Ta4W3Cr (P4/mmm) was studied in r²SCAN, where its hyperbolic spectral bandwidth Δ(ħω) equals 0.00 eV and its ⟨ε2^inter⟩ (800–2500 nm) equals 27.

Within r²SCAN, V3Ni2N (P4132) is found to have a net magnetization of 0.00 μB per atom.

Within r2SCAN+U, KIn2CrF6 (Pnnm) is found to have a formation energy relative to the convex hull of 36 meV/atom and a mass per unit volume of 4.07 g/cm3.

BaRu(BO3)2 (R-3c) was studied in r²SCAN, where its mean atomic volume equals 12.4 Å3/atom.